Computed values

We ran r²SCAN+rVV10 on rescaled rev-vdW-DF2 geometries on subsurface interstitial C under the Ru(0001) surface (1.7 C atoms/nm², most stable site 2.15 to 4.3 Å deep) (remark: the same calculation in rev-vdW-DF2 missed its lab check on pure metals) and found that its absorption energy (μ_C = E(CH4) − 2 E(H2), gas-phase references, exothermic negative) is 3.13 eV and its energy with respect to surface-adsorbed C is 1.90 eV. When atomic chlorine incorporated interstitially just below the (111)-oriented Pt surface (most stable subsurface site at depths of 2.15 to 4.3 Å, 2.1 Cl per nm²) is calculated with r²SCAN+rVV10 on rescaled rev-vdW-DF2 geometries (remark: the same calculation in rev-vdW-DF2 missed its lab check on pure metals; a host atom moved far off its site), the energy change on inserting one Cl atom into the solid from gaseous HCl with evolution of ½ H2 gas (negative if energy is released) is 4.17 eV and the energy with respect to surface-adsorbed Cl is 4.83 eV. When atomic hydrogen incorporated interstitially just below the (110)-oriented Mo surface (H: 1.8 at./nm², strongest-binding site ≤ 2.15 Å deep) is calculated with rev-vdW-DF2 (remark: this method missed its lab check on pure metals), the reaction energy ΔE for 1/2 H2(g) → absorbed H (ΔE < 0 exothermic) is 0.73 eV and the energy with respect to surface-adsorbed H is 1.44 eV. When subsurface F_i beneath Ni/Si-terminated NiSi(111) (axes b < a < c, 1.3 F atoms/nm², most stable site up to 2.15 Å deep) is calculated with BEEF-vdW on rescaled rev-vdW-DF2 geometries (remark: the same calculation in rev-vdW-DF2 missed its lab check on pure metals; a host atom moved far off its site; metastable, as a structure with a displaced host atom lies lower), the energy change on inserting one F atom into the solid from gaseous HF with evolution of ½ H2 gas (negative if energy is released) is 1.76 eV and the energy with respect to surface-adsorbed F is 3.56 eV. When interstitial chlorine just below the silicon-terminated (112) surface of tetragonal MoSi2 (Cl: 1.2 at./nm², strongest-binding site ≤ 2.15 Å deep) is calculated with RPBE on rescaled rev-vdW-DF2 geometries (remark: the same calculation in rev-vdW-DF2 missed its lab check on pure metals; a host atom moved far off its site; metastable, as a structure with a displaced host atom lies over 1 eV lower), the energy change on inserting one Cl atom into the solid from gaseous HCl with evolution of ½ H2 gas (negative if energy is released) is 7.39 eV and the energy with respect to surface-adsorbed Cl is 8.64 eV. When O at a subsurface interstitial site of Si-terminated IrSi(011) (axes b < a < c, 1.3 O atoms/nm², most stable site up to 2.15 Å deep) is calculated with RPBE on rescaled rev-vdW-DF2 geometries (remark: the same calculation in rev-vdW-DF2 missed its lab check on pure metals), the absorption energy E_abs (O from gaseous H2O minus H2, negative values exothermic) is 2.37 eV and the energy with respect to surface-adsorbed O is 1.99 eV. When an interstitial N atom beneath the C54-TiSi2(111) surface with Si termination (axes a < b < c, 1.5 N atoms/nm², most stable site up to 2.15 Å deep) is calculated with r²SCAN+rVV10 on rescaled rev-vdW-DF2 geometries (remark: the same calculation in rev-vdW-DF2 missed its lab check on pure metals; the clean surface is partly reconstructed), the E_abs(N) vs. NH3(g) − 3/2 H2(g) (exothermic if < 0) is 0.49 eV and the energy with respect to surface-adsorbed N is 0.83 eV. When subsurface N_i beneath Al/Ni-terminated NiAl(110) (most stable subsurface site at depths of 2.15 to 4.3 Å, 1.4 N per nm²) is calculated with rev-vdW-DF2 (remark: this method missed its lab check on pure metals), the E_abs(N) vs. NH3(g) − 3/2 H2(g) (exothermic if < 0) is 1.94 eV and the energy with respect to surface-adsorbed N is 1.48 eV. When H at a subsurface interstitial site of Al-terminated Al3Ti(110) (most stable subsurface site at depths of 2.15 to 4.3 Å, 1.4 H per nm²) is calculated with rev-vdW-DF2 (remark: this method missed its lab check on pure metals), the reaction energy ΔE for 1/2 H2(g) → absorbed H (ΔE < 0 exothermic) is 0.08 eV and the energy with respect to surface-adsorbed H is 0.23 eV. We ran RPBE on rescaled rev-vdW-DF2 geometries on subsurface interstitial P under the Al-terminated γ-TiAl(110) surface (indices of the four-atom cell, 1.5 P atoms/nm², most stable site 2.15 to 5 Å deep) (remark: the same calculation in rev-vdW-DF2 missed its lab check on pure metals; metastable, as a structure with a displaced host atom lies over 1 eV lower) and found that its E_abs(P) vs. PH3(g) − 3/2 H2(g) (exothermic if < 0) is 1.25 eV and its energy with respect to surface-adsorbed P is 2.38 eV. We ran RPBE on rescaled rev-vdW-DF2 geometries on subsurface interstitial F under the Si-terminated tetragonal WSi2(112) surface (1.2 F atoms/nm², most stable site up to 2.15 Å deep) (remark: the same calculation in rev-vdW-DF2 missed its lab check on pure metals) and found that its energy change on inserting one F atom into the solid from gaseous HF with evolution of ½ H2 gas (negative if energy is released) is 2.81 eV and its energy with respect to surface-adsorbed F is 4.46 eV. We ran RPBE on rescaled rev-vdW-DF2 geometries on Cl at a subsurface interstitial site of Al-terminated Al3Ta(110) (most stable subsurface site at depths of 2.15 to 5 Å, 1.4 Cl per nm²) (remark: the same calculation in rev-vdW-DF2 missed its lab check on pure metals; metastable, as a structure with a displaced host atom lies over 1 eV lower) and found that its energy change on inserting one Cl atom into the solid from gaseous HCl with evolution of ½ H2 gas (negative if energy is released) is 5.78 eV and its energy with respect to surface-adsorbed Cl is 7.05 eV. We ran r²SCAN+rVV10 on rescaled rev-vdW-DF2 geometries on O at a subsurface interstitial site of Si-terminated NiSi2(111) (O: 2.0 at./nm², strongest-binding site ≤ 2.58 Å deep) (remark: the same calculation in rev-vdW-DF2 missed its lab check on pure metals) and found that its absorption energy E_abs (O from gaseous H2O minus H2, negative values exothermic) is 0.97 eV and its energy with respect to surface-adsorbed O is 0.91 eV. We ran rev-vdW-DF2 on subsurface C_i beneath Al/Co-terminated CoAl(110) (C: 1.5 at./nm², strongest-binding site ≤ 2.15 Å deep) (remark: this method missed its lab check on pure metals) and found that its absorption energy (μ_C = E(CH4) − 2 E(H2), gas-phase references, exothermic negative) is 2.20 eV and its energy with respect to surface-adsorbed C is 0.61 eV. We ran RPBE on rescaled rev-vdW-DF2 geometries on subsurface interstitial O under the Si-terminated MnP-type RhSi(011) surface (axes b < a < c, 1.3 O atoms/nm², most stable site up to 2.15 Å deep) (remark: the same calculation in rev-vdW-DF2 missed its lab check on pure metals) and found that its absorption energy E_abs (O from gaseous H2O minus H2, negative values exothermic) is 2.40 eV and its energy with respect to surface-adsorbed O is 1.99 eV. We ran BEEF-vdW on rescaled rev-vdW-DF2 geometries on subsurface interstitial O under the Cu(111) surface (2.0 O atoms/nm², most stable site up to 2.15 Å deep) (remark: the same calculation in rev-vdW-DF2 missed its lab check on pure metals) and found that its absorption energy E_abs (O from gaseous H2O minus H2, negative values exothermic) is 2.10 eV and its energy with respect to surface-adsorbed O is 1.31 eV. When O at a subsurface interstitial site of Al-terminated RuAl(100) (O: 1.4 at./nm², strongest-binding site ≤ 2.15 Å deep) is calculated with RPBE on rescaled rev-vdW-DF2 geometries (remark: the same calculation in rev-vdW-DF2 missed its lab check on pure metals), the absorption energy E_abs (O from gaseous H2O minus H2, negative values exothermic) is 3.04 eV and the energy with respect to surface-adsorbed O is 3.91 eV. When subsurface N_i beneath Al/Ir-terminated IrAl(110) (N: 2.0 at./nm², strongest-binding site ≤ 2.15 Å deep) is calculated with rev-vdW-DF2 (remark: this method missed its lab check on pure metals), the E_abs(N) vs. NH3(g) − 3/2 H2(g) (exothermic if < 0) is 3.04 eV and the energy with respect to surface-adsorbed N is 1.96 eV. When subsurface H_i beneath Co/Si-terminated CoSi(100) (H: 1.3 at./nm², strongest-binding site ≤ 2.15 Å deep) is calculated with rev-vdW-DF2 (remark: this method missed its lab check on pure metals; the clean slab may be magnetic), the reaction energy ΔE for 1/2 H2(g) → absorbed H (ΔE < 0 exothermic) is 0.61 eV. We ran r²SCAN+rVV10 on rescaled rev-vdW-DF2 geometries on subsurface interstitial B under the Ru/Si-terminated CsCl-type RuSi(110) surface (B: 1.4 at./nm², strongest-binding site ≤ 2.15 Å deep) (remark: the same calculation in rev-vdW-DF2 missed its lab check on pure metals; a host atom moved far off its site) and found that its E_abs(B) vs. BH3(g) − 3/2 H2(g) (exothermic if < 0) is 0.25 eV and its energy with respect to surface-adsorbed B is 0.19 eV. When subsurface interstitial Cl under the Al-terminated θ-CuAl2(001) surface (1.4 Cl atoms/nm², most stable site up to 2.15 Å deep) is calculated with rev-vdW-DF2 (remark: this method missed its lab check on pure metals), the energy change on inserting one Cl atom into the solid from gaseous HCl with evolution of ½ H2 gas (negative if energy is released) is 2.09 eV and the energy with respect to surface-adsorbed Cl is 3.67 eV. When subsurface Cl_i beneath Al/Rh-terminated RhAl(110) (most stable subsurface site at depths of 2.15 to 4.3 Å, 1.3 Cl per nm²) is calculated with r²SCAN+rVV10 on rescaled rev-vdW-DF2 geometries (remark: the same calculation in rev-vdW-DF2 missed its lab check on pure metals), the energy change on inserting one Cl atom into the solid from gaseous HCl with evolution of ½ H2 gas (negative if energy is released) is 7.65 eV and the energy with respect to surface-adsorbed Cl is 8.97 eV. When C at a subsurface interstitial site of Si-terminated TaSi2(10-12) (C: 1.0 at./nm², strongest-binding site ≤ 2.15 Å deep) is calculated with r²SCAN+rVV10 on rescaled rev-vdW-DF2 geometries (remark: the same calculation in rev-vdW-DF2 missed its lab check on pure metals), the absorption energy (μ_C = E(CH4) − 2 E(H2), gas-phase references, exothermic negative) is 2.54 eV and the energy with respect to surface-adsorbed C is 0.46 eV. We ran r²SCAN+rVV10 on rescaled rev-vdW-DF2 geometries on subsurface F_i beneath Al/Sc-terminated Al3Sc(111) (F: 1.1 at./nm², strongest-binding site ≤ 2.15 Å deep) (remark: the same calculation in rev-vdW-DF2 missed its lab check on pure metals) and found that its energy change on inserting one F atom into the solid from gaseous HF with evolution of ½ H2 gas (negative if energy is released) is 0.11 eV and its energy with respect to surface-adsorbed F is 2.04 eV.